Calculated properties

InGaZnO4 in a low-density amorphous state at 4.75 g/cm³, In atom (bonded to 5 O; 2.80 Å from the defect) at interstitial H (charge -1; as a hydroxyl; nearest metals Ga at 2.5 Å, Zn at 2.7 Å, In at 2.8 Å, In at 3.1 Å and In at 3.1 Å); r2SCAN (remark: such values missed their lab check, which had only other elements; a learned potential made the glass; metals trap two of the electrons, and in HSE06 such forms are almost never as stable as charge +1; includes a lasting rearrangement of the glass); C_Q(¹¹⁵In): -368 MHz; quadrupole asymmetry parameter η: 0.35